DFT results

| crystal | symmetry | functional | result |
|---|---|---|---|
| CsCuHgS2 | P2/c | r²SCAN+rVV10 | E_form -0.65 eV/atom |
| Sr6Pd3Ag | P21/m | r²SCAN | mean Bader charge on strontium atoms 1.15 e; mean Bader charge on palladium atoms -1.82 e; mean Bader charge on silver atoms -1.46 e |
| Ba4Zr3TiO12 | I4mm | HSE06 | calculated band gap Eg 4.15 eV |
| Nb6WMn | I4/mmm | r²SCAN | compression modulus 168 GPa |